Calculated properties

When a (0001) slab of VTa2Ba3O9 (P-3m1, trigonal) (terminated by a half layer of V over Ba, from the bulk band edges) is calculated with hybrid DFT (HSE06), the electron affinity (EA) is 0.9 eV.

We ran hybrid DFT (HSE06) on a (10-11) slab of K4Ru(NO2)6 (potassium hexanitroruthenate(II)) (R-3, rhombohedral) (terminated by O over KO, from the bulk band edges) and found that its electron affinity (EA) is 2.5 eV.

When a (0 0 1) slab of Cu2Ca3O4Cl2 (I4/mmm, tetragonal) (terminated by Cl over Ca, from the bulk band edges) is calculated with DFT (r2SCAN), the electron affinity (EA) is 5.2 eV.

When a (1 1 0) slab of ordered Ta0.5Nb0.5O2 (C2/m, monoclinic) (terminated by O over O and Ta, from the bulk band edges) is calculated with DFT (r2SCAN), the electron affinity (EA) is 3.4 eV.